Within DFT-PBEsol, the (001) face of rock-salt CNb (6.7 Å thick film) is found to have an average DOS within approximately ±0.2 eV of the Fermi level of 0.406 states/eV per atom.